First-principles data

formula & space group & functional & enthalpy of formation [eV/atom] \\
\hline
Ca9FeO10 & R-3m & r2SCAN+U & -3.1 \\
Ba2MgReO6 & Fm-3m & r2SCAN & -2.7 \\